{"compound": "BiIrZr", "space_group": "#216", "method": "r²SCAN with spin-orbit coupling", "band gap with spin-orbit coupling in r2SCAN [eV]": 0.50}